Calculated properties

Task: estimate the r2SCAN+rVV10 result for a freestanding (101)-oriented Hf0.5Zr0.5O2 thin film 8 cation layers thick, cut from the ferroelectric orthorhombic Pca2_1 phase (spontaneous polarization along c, Hf and Zr on alternating atomic planes, positive surface decorated with Cl⁻ and negative surface with H⁺, each at 1 per 37 Å²) (remark: not checked against measurements).
Answer: layer-averaged cation Bader charge (cation layer 1, numbered from the positive face of the polarisation) 2.59 e, layer-averaged cation Bader charge (cation layer 2, numbered from the positive face of the polarisation) 2.66 e, layer-averaged cation Bader charge (cation layer 3, numbered from the positive face of the polarisation) 2.67 e, layer-averaged cation Bader charge (cation layer 4, numbered from the positive face of the polarisation) 2.67 e, layer-averaged cation Bader charge (cation layer 5, numbered from the positive face of the polarisation) 2.67 e and layer-averaged cation Bader charge (cation layer 6, numbered from the positive face of the polarisation) 2.67 e

Q: What does HSE06 give for the vacancy-Ga pair (Va(Zn)–Ga(Zn)) in ZnGaInO4 [P2/m, No. 10] (Ga and Zn ordered in rows, charge 0, spin 1/2, about Cs symmetry, nucleus: In with 6 O at 2.14 to 2.22 Å, 3.98 Å from the atom with the most spin) (remark: this charge is never the stable one)?
A: The NQCC of ¹¹⁵In is 155 MHz, the asymmetry parameter of the electric-field-gradient (EFG) tensor is 0.60 and the Voronoi atomic spin population ρ is 0.000 electrons.

Task: estimate the r2SCAN result for an O atom (bonded to 2 In and 2 Zn; 3.14 Å from the defect) at an O vacancy (charge 0; the missing O was bonded to 2 In and 2 Zn; nearest metals In at 2.0 Å, In at 2.2 Å, Zn at 2.6 Å, Zn at 3.1 Å and In at 3.7 Å) in amorphous In-Ga-Zn oxide (In:Ga:Zn = 2:1:2) (remark: not checked against measurements; a learned potential made the glass; it may ionize in a larger cell; with the core hole its sign may differ).
Answer: initial-state O 1s binding energy relative to the average for oxygen in the defect-free film 0.35 eV and O 1s binding energy shift without final-state effects, relative to the same atom in the absence of the defect 0.29 eV

Q: What does r2SCAN give for a Zn atom (bonded to 4 O; 3.28 Å from the defect) at an O vacancy (charge 0; the missing O was bonded to 1 Ga and 3 Zn; nearest metals Ga at 1.6 Å, Zn at 1.6 Å, Zn at 1.9 Å, Zn at 2.5 Å and Zn at 3.3 Å) in amorphous In-Ga-Zn-O (In:Ga:Zn = 1:3:6) (remark: not checked against measurements; a learned potential made the glass; with the core hole its sign may differ)?
A: The initial-state Zn 1s binding energy relative to the average for zinc in the defect-free film is -0.04 eV and the Zn 1s binding energy shift without final-state effects, relative to the same atom in the absence of the defect is 0.04 eV.

Q: What does ωB97X-D3(BJ) give for gaseous Sn(OtBu)3⁻ (singlet, anion of: tris(tert-butoxo)tin)?
A: The net atomic charge of tin in the Hirshfeld scheme is 0.29 e, the least positive Hirshfeld charge on one tert-butoxo ligand is -0.46 e and the most positive Hirshfeld charge on one tert-butoxo ligand is -0.41 e.

Task: estimate the PBEsol result for Ta on the C site in 3C-SiC [F-43m, No. 216] (net charge +3, off-centre Ta in the optimised geometry, akin to an interstitial with an adjacent vacancy).
Answer: on-site force constant of Ta along the softest direction 26.0 eV/Å², on-site IFC of Ta (intermediate axis) 38.7 eV/Å² and Ta self-force constant along the stiffest principal axis 38.7 eV/Å²

Q: What does r2SCAN ΔSCF on r2SCAN+rVV10 geometries give for a surface O atom (bonded to 3 Ru, and to Si of the adsorbate; 0.4 Å above the adsorbate-free surface's top heavy atom) beside reacted SiMe3Cl (split into C3H9Si (on O) and Cl (on Ru)) on O-precovered Ru(0001) (0.25 ML, hcp sites, 2×2) (coverage 0.99 × 10¹⁴ cm⁻²) (remark: its lab check passed, but had no case like this; other products may be lower)?
A: The binding energy E_b of the oxygen 1s level with respect to the Fermi energy after calibration to one experimental line is 530.62 eV.

Q: What does r2SCAN give for an O atom (neighbours Zn at 1.98 Å (which has 3 O), Zn at 1.98 Å (4 O), Zn at 2.00 Å (4 O), In at 2.13 Å (6 O); 3.24 Å from the defect) at interstitial H (charge -1; as H on metal; nearest metals Zn at 1.6 Å, Zn at 1.7 Å, Zn at 2.6 Å, Zn at 2.6 Å and Zn at 2.8 Å) in amorphous In-Zn oxide (In:Zn = 1:3) (remark: such values missed their lab check; a learned potential made the glass; usually not the lowest form at this charge; includes a lasting rearrangement of the glass)?
A: The C_Q(¹⁷O) is -1.43 MHz and the EFG tensor asymmetry is 0.75.

Task: estimate the r2SCAN+rVV10 result for the etch step Cl2(g) → 2 Cl (each on 3 Cu) (Cl2 breaking its Cl-Cl bond) on (111)-oriented copper with a clean surface (surface unit cell of 0.88 nm²).
Answer: zero-point energy correction to the reaction energy, from separated reactants to product 0.02 eV

Q: What does PBEsol on r2SCAN+rVV10 geometries give for a (100) superlattice of rutile TiO2 and ZrO2 (2 and 1 cation planes in turn, stress-free, space group Pnn2, the ideal rutile cell's axes) (remark: this method missed its lab check; the rutile cell can't hold a distortion that may lower it)?
A: The optical relative permittivity parallel to a is 6.32, the b-axis optical permittivity is 6.38 and the clamped-ion dielectric constant in the c direction is 6.87.

Task: estimate the transition-state theory on rev-vdW-DF2//r2SCAN+rVV10 result for the reaction O-H* + CoCp(CO)2 → O-Co(CO)2* + CpH (CoCp(CO)2 = dicarbonyl(cyclopentadienyl)cobalt) on methylated amorphous SiO2 (a model of SiOCH), with 2.8 Si-CH3 and 1.4 OH per nm² (1.45 nm² cell, gas at 10 Pa) (remark: this method missed its lab check on sticking probabilities; a structure isn't fully relaxed; one patch of a glass that a learned potential made; the slab may have a lower form).
Answer: log10 of the net rate per site in s⁻¹ at 150 °C, for this reaction in the absence of competing ones -14.0, log10 of the net rate per site in s⁻¹ at 250 °C, for this reaction in the absence of competing ones -11.4, log10 of the net rate per site in s⁻¹ at 350 °C, for this reaction in the absence of competing ones -9.6 and log10 of the net rate per site in s⁻¹ at 450 °C, for this reaction in the absence of competing ones -8.4

Task: estimate the a mean-field microkinetic model on RPBE//rev-vdW-DF2 (worse than guessing on published processes) result for thermal ALD of RuSi on Ru/Si-terminated CsCl-type RuSi(110) from Ru(chd)(CO)3, then SiH4 (doses: 10 Pa for 2 s then 100 Pa for 10 s, with 5 s purges, chd: 1,3-cyclohexadiene) (remark: this model missed its lab check; growth from the precursor alone may be false; the model has no sink for the precursor's carbon, so any that stays limits growth; no growth of RuSi; that may be false, as this functional puts deposition too far uphill).
Answer: net Ru deposition per ALD cycle at 100 °C 0.00 atoms/nm², net Si deposition per ALD cycle at 100 °C 0.00 atoms/nm², net Ru deposition per ALD cycle at 200 °C 0.00 atoms/nm², net Si deposition per ALD cycle at 200 °C 0.00 atoms/nm², net Ru deposition per ALD cycle at 300 °C 0.00 atoms/nm² and net Si deposition per ALD cycle at 300 °C 0.00 atoms/nm²

Task: estimate the HSE06-D3(BJ)//r2SCAN+rVV10 result for the etch step (*Si)GeBr3 + HF(g) + H2O(g) → *SiH + GeBr3F(g) + H2O(g) (HF breaking the last Ge-Si back bond, with H2O as the proton's relay) on (111)-oriented silicon in which every top surface atom carries one H atom (1.15 nm² supercell) (remark: not checked against measurements).
Answer: co-adsorption energy of the two reactant molecules (negative if bound) -0.79 eV, relative energy of the separated products (separated reactants = 0) 0.72 eV, final-state energy relative to the separated reactants (products still adsorbed) 0.05 eV and combined desorption energy of the two volatile products 0.66 eV

Q: What does rev-vdW-DF2 give for SiN* dissociation to N* and Si* on the Rh(211) surface (remark: this method missed its lab check)?
A: The energy barrier for the surface reaction from the adsorbed initial state is 0.77 eV.

Task: estimate the LAK on r2SCAN geometries result for an O atom (bonded to 1 In, 1 Ga and 1 Zn; 2.84 Å from the defect) at an O vacancy (charge 0; the missing O was bonded to 1 In, 1 Ga and 1 Zn; nearest metals Ga at 1.5 Å, In at 1.7 Å, Zn at 2.0 Å, Ga at 3.1 Å and Zn at 3.5 Å) in amorphous In-Ga-Zn-O (In:Ga:Zn = 2:1:1) (remark: such values missed their lab check; a learned potential made the glass).
Answer: C_Q(¹⁷O) 5.88 MHz

Task: estimate the RPBE//rev-vdW-DF2 result for the reaction SiCl2F* → SiCl2* + F* on Ni/Si-terminated NiSi(111) (remark: not checked against measurements).
Answer: reaction energy with each species adsorbed separately -0.41 eV

Task: estimate the LDA on r2SCAN+rVV10 geometries result for Al-for-Hf substitution at the (010)-plane 180° ferroelectric domain wall in o-phase (Pca2_1) HfO2 (wall without tetragonal-mode reversal or polar-layer shift, one q = -1 defect per 53 Å² of wall, located at (0, 0, 0) in the non-polar parent cell) (remark: not checked against measurements; the wall slides freely from some places; uncorrected for its images' field, which can attract the wall).
Answer: E_bind (defect–wall, positive when attractive) 0.297 eV

Q: What does HSE06 + transition-state theory with r2SCAN prefactors give for interstitial hydrogen in amorphous indium gallium oxide (In:Ga = 1:5) (S6 (180-atom structural model)) (remark: a learned potential made the glass; the activation energy is too high, to judge by measurements)?
A: The base-10 logarithm of the defect diffusivity in cm²/s at 100 °C, Fermi energy at the conduction band edge, with trapping at charge -1 is -22.1, the base-10 logarithm of the defect diffusivity in cm²/s at 200 °C, Fermi energy at the conduction band edge, with trapping at charge -1 is -17.8, the base-10 logarithm of the defect diffusivity in cm²/s at 300 °C, Fermi energy at the conduction band edge, with trapping at charge -1 is -14.9 and the base-10 logarithm of the defect diffusivity in cm²/s at 400 °C, Fermi energy at the conduction band edge, with trapping at charge -1 is -12.9.

Task: estimate the optB88-vdW//r2SCAN+rVV10 result for the reaction C6H11O* + H2O → C6H12O + OH* at a full inhibitor layer of 3-hexyne (bound by hexyne + H* → C6H11*; 2.8 per nm²) on Cu2O(100) with a bridging OH density of 5.6 nm⁻², as a model of the native oxide on Cu (1.43 nm² surface unit cell) (remark: r2SCAN+rVV10 missed its lab check on layers' densities and losses; the adsorbed and transition states count from slightly different forms of the surface; the reference surface relaxed to a lower form).
Answer: activation barrier from the adsorbed state 0.91 eV

Task: estimate the HSE06 on r2SCAN+rVV10 geometries result for polar orthorhombic (Pca21) Hf0.5Zr0.5O2 with Ce on 6.25% of the cation sites (film orientation (111), biaxial strain -3%, one Hf15Zr15Ce2O64 SQS, switching path: uniform, via Pbcm, oxygen through the cation planes) (remark: not checked against measurements).
Answer: transition-state energy for polarization switching, relative to the initial polar state 146.5 meV per formula unit

Task: estimate the r2SCAN result for wurtzite-structure GaN with 41.7% of its cation sites occupied by Sc ((0001) film, biaxial strain ε = +2%, one quasi-random cation arrangement in a Ga28Sc20N48 cell) (remark: not checked against measurements).
Answer: ε_⊥(0) relative to c at fixed strain 11.42 and static k value along c at fixed strain 15.81

Task: estimate the r2SCAN+rVV10 result for tetragonal (P42/nmc) HfO2 doped with 6.25 at.% Si (cation basis) (in-plane lattice fixed to the polar phase's (111) plane at 0% biaxial strain, most stable orientation of this phase, one Hf30Si2O64 special quasirandom structure) (remark: not checked against measurements; the tetragonal cell is distorted, and is tetragonal only on average).
Answer: orientationally averaged ε_∞ 4.63

Q: What does r2SCAN+SOC give for NiAs-type BiNi (remark: not checked against measurements)?
A: The squared Drude plasma frequency (ħω_p)² along a is 34.2 eV² and the c-axis Drude plasma energy squared is 27.6 eV².

Q: What does harmonic transition-state theory on r2SCAN+rVV10//rev-vdW-DF2 give for the reaction SiN(CH3)2* → N(CH3)2* + Si* on Si-terminated C49-TiSi2(021) (axes a < c < b) (remark: the same calculation in rev-vdW-DF2 missed its lab check on barriers)?
A: The log₁₀ of the forward rate constant k_f (s⁻¹) at 200 °C is 3.5, the log₁₀ of the forward rate constant k_f (s⁻¹) at 300 °C is 5.0, the log₁₀ of the forward rate constant k_f (s⁻¹) at 400 °C is 6.0 and the common logarithm of the rate constant of the back reaction in s⁻¹ per site, at 300 °C and unit coverages is 5.3.